Calculated properties

| formula | system | functional | remark | result |
|---|---|---|---|---|
| InGaZnO4 (amorphous, quench rate = 270 K/ps) | Ga atom (bonded to 4 O at 1.81 to 1.86 Å), defect-free, melt-quenched sample 7 | HSE06 on r²SCAN geometries | such values missed their lab check; a learned potential made the glass | ⁷¹Ga quadrupolar coupling constant C_Q 12.4 MHz |
| In-Ga-Zn oxide (amorphous, 3:1:2 metal atomic ratio) | Ga atom (bonded to 4 O; 3.40 Å from the defect) at an O vacancy (charge 0; the missing O was bonded to 4 In; nearest metals In at 1.7 Å, In at 2.1 Å, In at 2.2 Å, In at 2.4 Å and Ga at 3.4 Å) | DFT-r2SCAN | such values missed their lab check; a learned potential made the glass; includes a lasting rearrangement of the glass; the sign means little, as η is near 1 | ⁷¹Ga quadrupolar coupling constant C_Q 15.7 MHz; asymmetry parameter of the nuclear quadrupole interaction 0.91 |
| In-Ga-Zn oxide (amorphous, 3:2:1 metal atomic ratio) | Ga atom (bonded to 4 O; 3.47 Å from the defect) at interstitial H (charge -1; as a hydroxyl; nearest metals Zn at 2.3 Å, Ga at 2.5 Å, In at 2.7 Å, In at 2.7 Å and In at 2.7 Å) | LAK on r²SCAN geometries | such values missed their lab check; a learned potential made the glass; it may ionize in a larger cell; metals trap two of the electrons, and in HSE06 such forms are almost never as stable as charge +1; includes a lasting rearrangement of the glass | ⁷¹Ga quadrupolar coupling constant C_Q -15.3 MHz |
| amorphous In-Ga oxide (In:Ga = 1:1) | Ga atom (bonded to 5 O; 3.06 Å from the defect) at an O vacancy holding one H (charge +1; as H on metal; the missing O was bonded to 3 In and 1 Ga; nearest metals Ga at 1.9 Å, In at 2.2 Å, In at 2.5 Å, In at 2.8 Å and In at 3.2 Å) | DFT-r2SCAN | such values missed their lab check; a learned potential made the glass | ⁷¹Ga quadrupolar coupling constant C_Q 16.8 MHz; asymmetry parameter of the nuclear quadrupole interaction 0.80 |
| In-Ga-Zn oxide (amorphous, 1:4:1 metal atomic ratio) | Ga atom (bonded to 4 O; 2.86 Å from the defect) at interstitial H (charge +1; as a hydroxyl; nearest metals Ga at 2.4 Å, Ga at 2.6 Å, In at 2.6 Å, Ga at 2.8 Å and Ga at 2.9 Å) | DFT-r2SCAN | such values missed their lab check; a learned potential made the glass; includes a lasting rearrangement of the glass | ⁷¹Ga quadrupolar coupling constant C_Q 25.4 MHz; asymmetry parameter of the nuclear quadrupole interaction 0.08 |
| In-Ga-Zn oxide (amorphous, 3:1:1 metal atomic ratio) | Ga atom (bonded to 4 O; 2.98 Å from the defect) at interstitial H (charge -1; as H on metal; nearest metals Zn at 1.7 Å, In at 1.9 Å, Zn at 2.5 Å, Ga at 3.0 Å and In at 3.1 Å) | HSE06 on r²SCAN geometries | such values missed their lab check; a learned potential made the glass; usually not the lowest form at this charge | ⁷¹Ga quadrupolar coupling constant C_Q 11.8 MHz |
| In-Ga-Zn oxide (amorphous, 5:1:3 metal atomic ratio) | Ga atom (bonded to 4 O; 3.30 Å from the defect) at interstitial H (charge -1; as a hydroxyl; nearest metals Zn at 2.4 Å, In at 2.5 Å, In at 2.6 Å, In at 2.9 Å and In at 3.1 Å) | LAK on r²SCAN geometries | such values missed their lab check; a learned potential made the glass; it may ionize in a larger cell; metals trap two of the electrons, and in HSE06 such forms are almost never as stable as charge +1; includes a lasting rearrangement of the glass; the sign means little, as η is near 1 | ⁷¹Ga quadrupolar coupling constant C_Q 15.5 MHz |
| amorphous GaZnO_x (Ga/Zn = 2/1) | Ga atom (bonded to 4 O; 3.53 Å from the defect) at an O vacancy holding one H (charge +1; as H on metal; the missing O was bonded to 3 Ga; nearest metals Ga at 1.8 Å, Ga at 2.0 Å, Ga at 2.3 Å, Zn at 3.2 Å and Ga at 3.3 Å) | LAK on r²SCAN geometries | such values missed their lab check; a learned potential made the glass | ⁷¹Ga quadrupolar coupling constant C_Q 23.1 MHz |
| amorphous In-Ga-Zn oxide (In:Ga:Zn = 1:1:4) | Ga atom (bonded to 5 O; 3.54 Å from the defect) at an O vacancy holding one H (charge +1; as H on metal; the missing O was bonded to 1 Ga and 3 Zn; nearest metals Ga at 1.7 Å, Zn at 1.9 Å, Zn at 2.5 Å, Zn at 2.6 Å and Zn at 3.2 Å) | DFT-r2SCAN | such values missed their lab check; a learned potential made the glass; includes a lasting rearrangement of the glass | ⁷¹Ga quadrupolar coupling constant C_Q 23.2 MHz; asymmetry parameter of the nuclear quadrupole interaction 0.88 |
| In-Ga-Zn oxide (amorphous, 1:1:2 metal atomic ratio) | Ga atom (bonded to 5 O at 1.93 to 2.00 Å), defect-free, melt-quenched sample 1 | DFT-r2SCAN | such values missed their lab check; a learned potential made the glass | ⁷¹Ga quadrupolar coupling constant C_Q 18.0 MHz; asymmetry parameter of the nuclear quadrupole interaction 0.53 |
| amorphous In-Ga oxide (In:Ga = 1:5) | Ga atom (bonded to 4 O; 3.86 Å from the defect) at an O vacancy (charge 0; the missing O was bonded to 4 Ga; nearest metals Ga at 1.3 Å, Ga at 1.6 Å, Ga at 2.3 Å, Ga at 2.3 Å and Ga at 3.4 Å) | DFT-r2SCAN | such values missed their lab check; a learned potential made the glass | ⁷¹Ga quadrupolar coupling constant C_Q -11.3 MHz; asymmetry parameter of the nuclear quadrupole interaction 0.32 |
| In-Ga-Zn oxide (amorphous, 1:3:6 metal atomic ratio) | Ga atom (bonded to 4 O; to 5 O without the defect; 2.86 Å from the defect) at an O vacancy (charge +2; the missing O was bonded to 1 Ga and 3 Zn; nearest metals Zn at 2.1 Å, Zn at 2.4 Å, Ga at 2.5 Å, Ga at 2.9 Å and Zn at 3.2 Å) | HSE06 on r²SCAN geometries | such values missed their lab check; a learned potential made the glass; the structure isn't a minimum in HSE06; includes a lasting rearrangement of the glass | ⁷¹Ga quadrupolar coupling constant C_Q -22.0 MHz |
| Ga2O3 (amorphous) | Ga atom (bonded to 5 O at 1.81 to 2.09 Å), defect-free, melt-quenched sample 3 | r²SCAN with semicore states | such values missed their lab check; a learned potential made the glass | ⁷¹Ga quadrupolar coupling constant C_Q -25.2 MHz |
| amorphous GaZnO_x (Ga/Zn = 1/1) | Ga atom (bonded to 4 O; 3.92 Å from the defect) at an O vacancy (charge +2; the missing O was bonded to 1 Ga and 2 Zn; nearest metals Ga at 1.8 Å, Zn at 2.1 Å, Zn at 2.2 Å, Ga at 3.2 Å and Zn at 3.5 Å) | HSE06 on r²SCAN geometries | such values missed their lab check; a learned potential made the glass | ⁷¹Ga quadrupolar coupling constant C_Q 15.3 MHz |
| In-Ga-Zn oxide (amorphous, 1:3:2 metal atomic ratio) | Ga atom (bonded to 4 O; 3.87 Å from the defect) at an O vacancy holding one H (charge -1; as H on metal; the missing O was bonded to 3 Ga; nearest metals Ga at 1.4 Å, In at 2.1 Å, Zn at 2.4 Å, Ga at 3.3 Å and Ga at 3.4 Å) | LAK on r²SCAN geometries | such values missed their lab check; a learned potential made the glass; metals trap two of the electrons, and in HSE06 such forms are almost never as stable as charge +1 | ⁷¹Ga quadrupolar coupling constant C_Q 10.9 MHz |
| amorphous GaZnO_x (Ga/Zn = 1/2) | Ga atom (bonded to 4 O at 1.84 to 1.87 Å), defect-free, melt-quenched sample 1 | HSE06 on r²SCAN geometries | such values missed their lab check; a learned potential made the glass | ⁷¹Ga quadrupolar coupling constant C_Q 9.0 MHz |